DFT results

Q: What does PET-OMat-S+D3(BJ) (machine-learned potential) give for CuPt-type AlInP₂ (-1% biaxial strain in the (0001) plane)?
A: The lowest optical phonon at the zone centre (negative if imaginary) is 66.05 cm⁻¹, the mean lattice thermal conductivity at 300 K is 32.99 W/(m K), the lattice thermal conductivity across the c axis at 300 K is 36.06 W/(m K), the lattice thermal conductivity along the c axis at 300 K is 26.87 W/(m K) and the mean lattice thermal conductivity at 300 K with a single isotope of each element is 33.09 W/(m K).

Task: estimate the DFT (r2SCAN) result for PbSn₄SeTe₄ (#160).
Answer: lowest optical phonon at the zone centre (negative if imaginary) 29.52 cm⁻¹

Q: What does DFT (r2SCAN) give for Sr₄Zn₂SbAsBi₂ (#8)?
A: The lowest optical phonon at the zone centre (negative if imaginary) is 40.48 cm⁻¹.

Q: What does r²SCAN+D3(BJ) give for PtSnZrS₆ (#156)?
A: The lowest optical phonon at the zone centre (negative if imaginary) is 24.57 cm⁻¹.